We ran DFT-r2SCAN on Al2Cu2PtPdTi2 [#115] and found that its interband ε2 (0.5 eV) is 1.2, its interband ε2 (0.75 eV) is 8.2, its interband ε2 (1 eV) is 53, its interband ε2 (1.25 eV) is 43, its interband ε2 (1.5 eV) is 25 and its interband ε2 (2 eV) is 17.
We ran r²SCAN+U on Ge2VO6 [#15] and found that its effective density of valence states at 300 K is 3e+20 per cm³, its distance to the next valence band of its spin is 0.05 eV and its distance to the valence top of the other spin is 1.59 eV.